Simulation summary

| Formula | Case | Functional | Remark | Energy with respect to the energetically favoured geometry of site symmetry 3m [eV] | Average Ti nearest-neighbor distance [Å] | Shortest Ti nearest-neighbor distance [Å] | d_max(Ti–NN) [Å] | Ti displacement from the substitutional site [Å] |
|---|---|---|---|---|---|---|---|---|
| 4H-SiC (P63mc) with a substitutional Ti concentration of 1.3×10²¹/cm³ (2.78% of Si lattice sites) | periodic array of neutral dopants, site beside 4 C (quasi-cubic), at the undoped r2SCAN lattice, a competing form, moved to the site beside 4 C (hexagonal), site symmetry 3m | r2SCAN | not checked against measurements | 0.11 | 1.996 | 1.995 | 1.997 | 0.01 |